copper molybdenum oxide Cu<sub>3</sub>Mo<sub>2</sub>O<sub>9</sub> [Pnma, orthorhombic] by r2SCAN+U -> net spin moment 0.0 μB per atom
sodium chromium molybdenum oxide Na<sub>3</sub>Cr<sub>3</sub>MoO<sub>8</sub> [C2/m, monoclinic] by r2SCAN+U -> net spin moment 0.0 μB per atom
Ca<sub>2</sub>LaNi<sub>3</sub>Pt<sub>6</sub> intermetallic [R-3m, rhombohedral] by DFT-r2SCAN -> net spin moment 0.1 μB per atom
C<sub>4</sub>H<sub>16</sub>Cl<sub>2</sub>CuN<sub>4</sub>O<sub>8</sub> [P-1, triclinic] by r2SCAN+rVV10 -> net spin moment 0.0 μB per atom
UYPo<sub>4</sub> [Imm2, orthorhombic] by r2SCAN+rVV10 -> net spin moment 0.0 μB per atom
FeNiPt [Amm2] by DFT-r2SCAN -> net spin moment 1.4 μB per atom
InMn<sub>4</sub>C<sub>2</sub>As [P-6m2, hexagonal] by DFT-r2SCAN -> net spin moment 0.0 μB per atom
SrCu2(BO3)2 [I4/mcm] by DFT-r2SCAN -> net spin moment 0.0 μB per atom
Ba2NpVO6 [C2/m] by r2SCAN+U -> net spin moment 0.0 μB per atom
CuCaTeO<sub>5</sub> [C2/c, monoclinic] by DFT-r2SCAN -> net spin moment 0.0 μB per atom
Ba<sub>28</sub>Al<sub>11</sub> intermetallic [Imm2, orthorhombic] by DFT-r2SCAN -> net spin moment 0.0 μB per atom
CuSeO<sub>4</sub> [C222<sub>1</sub>, orthorhombic] by r2SCAN+U -> net spin moment 0.2 μB per atom